Computed values

surface reaction cyclo[CCCH(O)CHCHCH](a) → CHCHCHCCCHO(a) on the Mo(110) facet by rev-vdW-DF2 (remark: not checked against measurements) -> reaction energy relative to isolated adsorbed species, without coadsorbate interactions -0.70 eV
amorphous SiO2 with 4.1 OH groups per square nanometer, reaction O-H* + O-Zr(NEtMe)3* → (O)2Zr(NEtMe)2* + HNEtMe (later ligand exchange; following O-H* + Zr(NEtMe)4 → O-Zr(NEtMe)3* + HNEtMe; the grafted Zr is bonded to one O of the surface), surface cell area 1.45 nm² by RPBE//r2SCAN+rVV10 (remark: not checked against measurements; may be largely strain; one patch of a glass that a learned potential made) -> net reaction energy to the desorbed, separated products -0.81 eV, ΔE_rxn (adsorbed products, before desorption) -0.35 eV, energy of desorption of the gaseous product -0.46 eV
Pt(111) (clean surface), reaction hexyne → C6H9* + H* (by C-H scission; hexyne = 3-hexyne), 1.07 nm² surface unit cell by rev-vdW-DF2//r2SCAN+rVV10 (remark: not checked against measurements; its electronic state is in doubt) -> adsorbed-product state energy with respect to the isolated reactants (with annealing of the surface) -2.77 eV
amorphous Si3N4 with surface densities of 4.3 NH2 and 4.3 NH per nm², reaction N-H* + AsH3 → N-AsH2* + H2, 1.16 nm² surface unit cell by ωB97M-V//r2SCAN+rVV10 (remark: not checked against measurements; its edge-sharing tetrahedra may be unusually reactive; one patch of a glass that a learned potential made; the slab has a lower form) -> ΔE_rxn (separated reactants → adsorbed products) 0.27 eV, reaction energy to the fully separated products, referenced to the separated reactants 0.40 eV, energy required to desorb the gaseous product 0.13 eV
Ir(CH2CHCH2)2(ads) → Ir(CH2CHCH2)(ads) + CH2CHCH2(ads) on Ir(111) by optB88-vdW//rev-vdW-DF2 (remark: this method puts whole depositions too far uphill) -> reaction energy relative to isolated adsorbed species, without coadsorbate interactions -0.16 eV
surface step CH3C(N)NCHO* + O* → CH3C(N)NCO* + OH* on the (111) face of copper by RPBE//rev-vdW-DF2 (remark: not checked against measurements) -> reaction energy relative to isolated adsorbed species, without coadsorbate interactions -0.39 eV
Ru(0001) (clean surface), reaction Ta(NtBu)(NMe2)3 → C10H26N4Ta* + H* (by C-H scission; Ta(NtBu)(NMe2)3 = (tert-butylimido)tris(dimethylamido)tantalum), 1.01 nm² surface unit cell by optB88-vdW//r2SCAN+rVV10 (remark: not checked against measurements) -> ΔE_rxn (separated reactants → adsorbed products) -3.63 eV
Ni(CH2CHCH2)* → Ni(CH2CHCH)* + H* on the Si-terminated NiSi2(111) surface by optB88-vdW//rev-vdW-DF2 (remark: this method puts whole depositions too far uphill) -> reaction energy relative to isolated adsorbed species, without coadsorbate interactions 0.86 eV
NH2* → NH* + H* on Rh(111) precovered with 6.0 × 10¹⁴ NH cm⁻², 1.01 nm² surface supercell by RPBE//rev-vdW-DF2 (remark: not checked against measurements) -> reaction energy relative to isolated adsorbed species, without coadsorbate interactions 0.13 eV
amorphous Ta2O5 surface bearing 4.7 OH groups per nm², reaction [C4H9S]* + Ru(tmm)(CO)3 → [C4H9S]Ru(tmm)(CO)2* + CO (Ru(tmm)(CO)3 = tricarbonyl(trimethylenemethane)ruthenium) at a full inhibitor layer of butanethiol (bound by BuSH + OH* → C4H9S* + H2O; 3.1 per nm²), 1.27 nm² surface unit cell by optB88-vdW//r2SCAN+rVV10 (remark: not checked against measurements; one patch of a glass that a learned potential made; the slab has a lower form) -> ΔE_rxn (separated reactants → adsorbed products) 0.71 eV, reaction energy to the fully separated products, referenced to the separated reactants 0.87 eV
H loss from cyclic CH2CH2CH2CH2CH2* to cyclic CH2CH2CH2CH2CH* and adsorbed H on Si-terminated NbSi2(10-12) by rev-vdW-DF2 (remark: not checked against measurements) -> reaction energy relative to isolated adsorbed species, without coadsorbate interactions -0.41 eV
amorphous Al2O3 with 7.2 OH per nm², reaction O-[C3H7Cl2Si]* + MoO2Cl2 → O-MoOCl2(O[C3H7Cl2Si])* at a full inhibitor layer of trichloro(propyl)silane (bound by Si(nPr)Cl3 + H* → SiC3H7Cl2* + HCl; 2.7 per nm²), less one molecule per cell,, 1.11 nm² cell by rev-vdW-DF2//r2SCAN+rVV10 (remark: not checked against measurements; one patch of a glass that a learned potential made; the slab has a lower form) -> ΔE_rxn (separated reactants → adsorbed products) -0.70 eV
*SiF2CH3 → *CH3 + *SiF2 on the Si-terminated (110) facet of Mo3Si by optB88-vdW//rev-vdW-DF2 (remark: not checked against measurements) -> reaction energy relative to isolated adsorbed species, without coadsorbate interactions 0.21 eV
dissociation step *Al(C2H5)3Cl → *Al(C2H5)2Cl + *C2H5 on the Al-terminated (001) facet of theta-phase CuAl2 by r2SCAN+rVV10//rev-vdW-DF2 (remark: this method puts whole depositions too far uphill) -> reaction energy relative to isolated adsorbed species, without coadsorbate interactions -0.57 eV
reaction Co(tmeda)Cl* → CoCl* + tmeda* on Co/Si-terminated CoSi(100), tmeda: tetramethylethylenediamine by rev-vdW-DF2 (remark: this method puts whole depositions too far uphill) -> reaction energy relative to isolated adsorbed species, without coadsorbate interactions 0.06 eV
the reaction H2* + Cl* → HCl* + H* on Si-terminated IrSi(011) (axes b < a < c) by r2SCAN+rVV10//rev-vdW-DF2 (remark: not checked against measurements) -> reaction energy relative to isolated adsorbed species, without coadsorbate interactions 0.68 eV